EuRu2P2 (space group I4/mmm, No. 139) | DFT (r2SCAN) | electric field gradient Vzz at Eu -8.65 ×10²¹ V/m² | EFG asymmetry parameter η at the Eu site 0.00 | absolute value of eQV_zz/h at the europium nucleus 189 MHz | highest NQR transition frequency for Eu 56.7 MHz | electric field gradient Vzz at Ru 4.56 ×10²¹ V/m² | EFG asymmetry parameter η at the Ru site 0.00
Sc2Mg5In (space group Amm2, No. 38) | DFT (r2SCAN) | electric field gradient Vzz at In 6.51 ×10²¹ V/m² | EFG asymmetry parameter η at the In site 0.45 | absolute value of eQV_zz/h at the indium nucleus 122 MHz | highest NQR transition frequency for In 19.9 MHz
Mg30MnNbO32 (space group P4/mmm, No. 123) | r²SCAN+U | electric field gradient Vzz at Mn 0.61 ×10²¹ V/m² | EFG asymmetry parameter η at the Mn site 0.00 | absolute value of eQV_zz/h at the manganese nucleus 4.89 MHz | highest NQR transition frequency for Mn 1.47 MHz | electric field gradient Vzz at Nb 0.38 ×10²¹ V/m² | EFG asymmetry parameter η at the Nb site 0.00
RbMg4Sb2As (space group P4/mmm, No. 123) | r²SCAN+rVV10 | electric field gradient Vzz at As -2.76 ×10²¹ V/m² | EFG asymmetry parameter η at the As site 0.00 | absolute value of eQV_zz/h at the arsenic nucleus 20.7 MHz | highest NQR transition frequency for As 10.4 MHz